Calculated properties

Ti2Cr3La3Ba2O15 (Cmmm)
functional: r²SCAN+U
mean electron mass: 2.60 m_e

Sn3MnBr8 (R-3m)
functional: r²SCAN+U+rVV10
mean electron mass: 0.57 m_e

W2Ba4LiN7 (P2/c)
functional: DFT (r2SCAN)
bulk over shear modulus: 2.02
longitudinal sound speed: 4.10 km/s
transverse sound speed: 2.24 km/s
mean sound speed: 2.50 km/s
Debye temperature: 281 K
minimum lattice thermal conductivity: 0.68 W/(m K)

Rb3Eu(BO3)2 (Pnnm)
functional: hybrid DFT (HSE06)
computed least direct gap: 2.55 eV